Computed values

According to r2SCAN+rVV10, olivine-type Ca2S4Sn (at 300 K) has a frequency ω at which the normalized cumulative κL reaches 50% of 39 1/cm and a frequency ω at which the normalized cumulative κL reaches 90% of 109 1/cm.